Computed values

Formula	Symmetry	Case	Theory	Remark	Result
Ba2Pt3CuSn4	P-4m2	at 1 GPa	HSE	-	cell volume per atom 23.7 Å³ per atom
vanadium monoselenide	#194	under uniaxial strain of +0.8% in the [1-100] direction	r²SCAN	not the ground state	electronic density of states near the Fermi level (within about 0.2 eV) 0.089 states/eV per atom; spin polarization P close to the Fermi level 34.73 %; largest atomic spin magnetic moment 2.716 μB; E_strain 0.401 meV/atom; σ_uniaxial (tensile > 0) 0.828 GPa
Mg2Pt4B	Cmmm	at 3 GPa	WC	-	electronic density of states near the Fermi level (within about 0.2 eV) 0.296 states/eV per atom
HfMoN2	#123	-	optB88-vdW	-	ΔEf -1.34 eV per atom
Ga4Al2P3As3	Pm	+1.2% uniaxial strain along [100]	r²SCAN	-	largest As–ligand distance in the first coordination shell 2.460 Å; average transverse strain -0.274 %
FeMg5Ni2O8	#123	-	GGA-PBEsol	not the ground state	polycrystalline transverse sound velocity 4.459 km/s; ΘD (elastic) 701.8 K
AuSb2Si4	#12	biaxially strained by +2% in the (001) plane, cell otherwise fixed	DFT-LDA	-	electronic density of states near the Fermi level (within about 0.2 eV) 0.388 states/eV per atom; E_strain 9.700 meV/atom; average of the two in-plane principal stresses (tension taken as positive) 3.509 GPa
HfTe6VZr	#8	magnetic ordering: ferromagnetic	vdW-DF-cx	-	electronic density of states near the Fermi level (within about 0.4 eV) 0.536 states/eV per atom; spin polarization P close to the Fermi level 55.00 %; largest atomic spin magnetic moment 1.784 μB
Ba4Bi3LiO12	#229	under uniaxial strain of -1% in the [111] direction	MACE-MPA-0 (machine-learned potential)	-	E_strain 0.619 meV/atom; σ_uniaxial (tensile > 0) -1.249 GPa
NbSn2Se2S4	C2/m	+0.75% biaxial strain in the (001) plane	rVV10	-	cell volume per atom 24.3 Å³ per atom
Mg2Sc2O5	P63/mmc	-4.5% uniaxial strain along [1-100]	rigid-ion Morse (force field)	-	E_strain 7.364 meV/atom; σ_uniaxial (tensile > 0) -3.837 GPa
Pt3W	#123	lattice parameters set to WNi3 values	PBEsol+SOC	-	electronic density of states near the Fermi level (within about 0.2 eV) 0.547 states/eV per atom